Computed values

At the r2SCAN level, YBi₂SbO₈ (Cmmm, orthorhombic) shows a permittivity at 633 nm (ε1) of 4.6 and a permittivity at 633 nm (ε2) of 0.22.

At the r2SCAN+rVV10 level, KGeVTe₃ (P2₁/m, monoclinic) shows a computed band gap of 0.19 eV.

At the r2SCAN level, Ba₂Pd₃Au (R3̄m, rhombohedral) shows a permittivity at 633 nm (ε1) of 3.6 and a permittivity at 633 nm (ε2) of 17.

At the r2SCAN shifted to the HSE06 gap level, Na₂LiRhH₄ (Cmcm, orthorhombic) shows an onset of direct absorption at 10 per μm of 1.60 eV and an efficiency of an ideal solar cell 0.5 μm thick by direct absorption of 30.3 %.